DFT results

Within HSE06 (relaxed in HSE06), oxygen vacancy in amorphous In–Ga–Zn–O (In:Ga:Zn = 1:4:1) (sample-averaged) (remark: a learned potential made the glass; not checked against measurements) is found to have a long-range migration barrier from the deepest site (charge +2) of 1.54 eV. Within RPBE, 7.7 O atoms per nm² between two FeB-type TiSi(010) crystals (layers listed bottom to top, close-packed directions aligned) (remark: the same calculation in r2SCAN missed its lab check; an idealized interface; the parted faces rebuild) is found to have a work of separation (at the weakest cut) of 1.47 J/m². Ti-doped polar orthorhombic Hf₀.₅Zr₀.₅O₂ (Pca2₁) with Ti on 6.25% of cation sites (epitaxial constraint: polar phase (001), biaxial strain 0%, orientation of lowest energy for this phase, 1 SQS, Hf₁₅Zr₁₅Ti₂O₆₄) was studied in LDA (remark: not checked against measurements), where its energy relative to the polar Pca21 film equals 0.0 meV per formula unit. A Ga atom (bonded to 4 O; 3.83 Å from the defect) at interstitial H (charge -1; as a hydroxyl; nearest metals Ga at 2.4 Å, In at 2.7 Å, In at 2.8 Å, Zn at 3.0 Å and In at 3.0 Å) in amorphous In-Ga-Zn oxide (In:Ga:Zn = 1:1:2) was studied in r2SCAN (remark: such values missed their lab check; a learned potential made the glass; it may ionize in a larger cell; metals trap two of the electrons, and in HSE06 such forms are almost never as stable as charge +1; includes a lasting rearrangement of the glass), where its quadrupole coupling C_Q of ⁷¹Ga equals -10.7 MHz and its field-gradient asymmetry η equals 0.70. Within LAK + Landauer transport, the (112̄1) symmetric tilt grain boundary about the [11̄00] axis in hcp Zr (remark: the same calculation in r2SCAN missed its lab check) is found to have a specific resistance of 1.89 fΩ m², a mean electron reflection probability of 47.6 % and a Landauer conductance per area of 0.2524 ×10¹⁵ S/m². Within HSE06 ΔSCF, a Zn atom (bonded to 3 O at 1.89 to 2.07 Å and 1 F at 2.09 Å; bonded to the added F; 1.8 Å into the amorphous InGaZnO4 from the interface) at an O vacancy with added F (charge +1; 2.3 Å into the amorphous InGaZnO4 from the interface) in a stack of amorphous Al2O3 on amorphous InGaZnO4 (remark: atoms' shifts narrowly missed their lab check; one small model of the interface) is found to have a core-level Zn 2p binding-energy shift (relative to the mean line inside the amorphous InGaZnO4 without the defect) of 0.92 eV. Within PBEsol, non-crystalline Ta₃₀Al₄₅C₂₅ (generated by melt quenching) (remark: some light atoms bonded to each other; a learned potential made the glass) is found to have a typical distance from C to the nearest C of 2.88 Å, a typical distance from C to the nearest Ta of 2.13 Å, a typical distance from C to the nearest Al of 2.05 Å, a typical distance from Ta to the nearest Ta of 2.92 Å, a typical distance from Ta to the nearest Al of 2.74 Å and a typical distance from Al to the nearest Al of 2.64 Å. Within r²SCAN+rVV10, the reaction O-H* + SiH3Cl → O-SiH3* + HCl on amorphous SiO2 with 4.1 OH per nm² (1.45 nm² cell) (remark: one patch of a glass that a learned potential made; the reference surface relaxed to a lower form; the slab has a lower form) is found to have a Bader charge of the reacting O atom at the transition state of -1.50 e, a Bader charge of the reacting H atom at the transition state of 0.65 e, a Bader charge of the reacting Si atom at the transition state of 2.87 e and a Bader charge of the reacting Cl atom at the transition state of -0.76 e. Within ωB97M-V/C-PCM//B3LYP-D4, the aqueous cleavage of the Sb-O bond of Sb(OH)2-OSb(OH)2 (a cluster model of the native oxide of a III-V compound of Sb) by F⁻ (extra explicit waters: 3, etchant: 1 M, mechanism: associative) (remark: this method missed its lab check; no saddle was found, so a constrained structure stands in for it; in ωB97M-V/SMD it lies below a neighboring minimum, so is no barrier from that side) is found to have a Gibbs energy of the fourth transition state relative to the separated reactants (Sb-O breaks, 25 °C) of 41.6 kJ/mol. Within RPBE//r²SCAN+rVV10, a-HfO₂, initial OH density 6.7 nm⁻², OH → F exchange 5.0 nm⁻² (surface area of 1.20 nm² per cell) (remark: a rebuilt layer, which a real surface needn't reach; one patch of a glass that a learned potential made) is found to have a shift of the vacuum level from the unmodified surface (against the potential deep in the slab) of 1.34 eV. CH₂CH* → CH₂* + CH* on Si-terminated tetragonal WSi₂(112) was studied in optB88-vdW//rev-vdW-DF2 (remark: the same calculation in rev-vdW-DF2 missed its lab check; the surface itself rearranges), where its activation barrier from the adsorbed reactant equals 0.87 eV. The band of the bend of SiH bonded to two Cl and Si (2 modes per cell) at the reacting site after the step SiH2Cl2(g) → SiHCl2* + H* (at two neighbouring top atoms (bare Si and bare Si)) on otherwise hydrogen-terminated Si(111) surface (in-plane cell area of 1.2 nm²) was studied in r²SCAN+rVV10 (remark: the product may have lower forms), where its harmonic wavenumber (intensity-weighted mean) equals 768 cm-1 and its harmonic wavenumber with D in place of H equals 584 cm-1. The etch step (*Ge)3GeF + HF(g) → (*Ge)2GeF2 + *GeH (HF breaking the Ge-Ge back bond) on Ge(111) with a single fluorine atom chemisorbed on each first-layer germanium atom (simulation cell of 1.25 nm²) was studied in transition-state theory on HSE06-D3(BJ)//r²SCAN+rVV10 (remark: r2SCAN+rVV10 missed its lab check on barriers; a structure isn't fully relaxed), where its log10 of the rate of crossing the barrier in s⁻¹ (from the gas at 1 Torr, per free site, 25 °C) equals -26.3, its log10 of the rate of crossing the barrier in s⁻¹ (from the gas at 1 Torr, per free site, 250 °C) equals -13.9 and its log10 of the rate of crossing the barrier in s⁻¹ (from the gas at 1 Torr, per free site, 600 °C) equals -7.2. The reaction P=O + HF → P(F)-OH of one molecule with one P=O bond in Si₃₂P₄O₇₄ model of phosphosilicate glass with one phosphorus atom per eight silicon atoms (bond with the minimum transition-state energy among those sampled) was studied in PBE0-D3(BJ) on r²SCAN+rVV10 geometries (remark: barely checked against measurements; the glass is a bond-switching model; probably about 0.2 eV too low, to judge by coupled cluster on molecules), where its activation barrier (from the molecule's lowest state beside the bond) equals 0.64 eV. Within PBE0-D3(BJ)/SMD//B3LYP-D4 with 12 explicit outer waters, the binding of the H₃SiO₄⁻ anion to [In(H₃SiO₄)(H₂O)₅]²⁺ yielding [In(H₃SiO₄)₂(H₂O)₄]⁺ + H₂O in water (ligand, in any protonation state: silicate) (remark: the same calculation in ωB97M-V/SMD missed its lab check; the method's mean absolute error on like measurements is 2.2 log units) is found to have a log10 of the binding constant at 25 °C of 3.4. an extra Ba atom in hydrogenated amorphous silicon nitride (SiN:H) with 20% H (charge +1, Fermi level at mid-gap, mean over cells' lowest sites) was studied in DD-PBE0 on r²SCAN geometries (remark: not checked against measurements; the glass is a bond-switching model; charge or spin leaves the guest in some cells), where its solution energy (against a free Ba atom) equals -2.98 eV. aqueous Si–O hydrolysis (cluster: SiF₃-OSiH₃, model for: SiO₂, reagent: H2O, assisting species: H₂SO₄) (3 extra explicit H2O, [preassociated etchant] = 1 M, associative mechanism) was studied in LC-ωPBE-D3(BJ)/SMD//B3LYP-D4 (remark: this method missed its lab check; the change with temperature is unreliable), where its log10 of the Eyring rate per bond in s⁻¹ (80 °C, 1 mol/L of preassociated etchant) equals 4.1 and its log10 of the Eyring rate per bond in s⁻¹ (160 °C, 1 mol/L of preassociated etchant) equals 4.0. Within harmonic transition-state theory on RPBE//rev-vdW-DF2, the reaction AlCl3I* → AlCl3* + I* on Al-terminated θ-CuAl2(001) is found to have a log10 of the forward rate constant in s⁻¹ (200 °C) of 12.1, a log10 of the forward rate constant in s⁻¹ (300 °C) of 12.1, a log10 of the forward rate constant in s⁻¹ (400 °C) of 12.1 and a log10 of the backward rate constant in s⁻¹ (300 °C, per site at unit coverages) of 9.4. Within ωB97M-V//ωB97X-D3(BJ), the gas-phase abstraction SiBr4 + SiH3 → SiBr3 + SiH3Br (remark: this method missed its lab check on activation energies) is found to have an activation enthalpy at 298 K (from separated reactants, doublet path) of 35.0 kJ/mol. Within optB88-vdW//rev-vdW-DF2, the loss of one H atom from adsorbed CH₃C(C)OH to the Cu(111) surface, leaving CH₂C(C)OH* and H* (remark: not checked against measurements) is found to have a reaction energy (each species adsorbed separately) of 1.09 eV. Within PBE0-D3(BJ), gaseous GaHCl2 is found to have a Ga-H distance (centre to ligand) of 1.528 Å, a Ga-Cl distance (centre to ligand) of 2.119 Å, an intrinsic atomic orbital charge on the central Ga of 0.76 e and a Bader charge on the central Ga of 1.45 e. the gas-phase dissociative ionization e⁻ + HfCp2H2 → HfCpH2 + Cp⁺ + 2 e⁻ was studied in PBE0-D3(BJ)//ωB97X-D3(BJ) (remark: not checked against measurements), where its thermochemical threshold energy at 0 K equals 13.05 eV. Within LAK on r²SCAN geometries, P63mc 4H-SiC with 2.78% Al occupancy of the C sublattice (1.3×10²¹ cm⁻³) (neutral dopant in a periodic supercell, quasi-cubic site with 4 Si neighbors, undoped r2SCAN lattice parameters, 3m site symmetry, without SOC) (remark: not checked against measurements; another form is close in energy, and other methods may prefer it) is found to have a calculated mean energy of the second-lowest majority-spin impurity band in the gap (above the valence band edge) of 1.27 eV, a calculated bottom of the second-lowest majority-spin impurity band in the gap (above the valence band edge) of 1.02 eV, a calculated top of the second-lowest majority-spin impurity band in the gap (above the valence band edge) of 1.56 eV, a filling of the second-lowest majority-spin impurity band in the gap of 100 %, a share on Al of the second-lowest majority-spin impurity band in the gap of 21 % and a share on Al's neighbors of the second-lowest majority-spin impurity band in the gap of 30 %. Within r²SCAN+rVV10//rev-vdW-DF2, the loss of one H atom from adsorbed HCN to the Rh(111) surface, leaving CN* and H* (remark: the same calculation in rev-vdW-DF2 missed its lab check; the slab's lower magnetic state isn't used) is found to have an activation barrier from the adsorbed reactant of 0.76 eV and an energy of the transition state relative to the gas-phase reactant of -1.03 eV.